Computed values

GeSe$_{3}$ (P2$_{1}$/m) by r2SCAN+rVV10 -> mass density 5.20 g cm⁻³, energy relative to competing phases 173 meV atom⁻¹, cohesive energy of the solid 3.09 eV/atom; vs experiment: GeSe3 (amorphous): density 4.355 g/cm³ (293 K)
CaSc$_{2}$S$_{4}$ (Pnma) by r2SCAN, without spin-orbit coupling, over all directions -> average electron effective mass 0.70 mₑ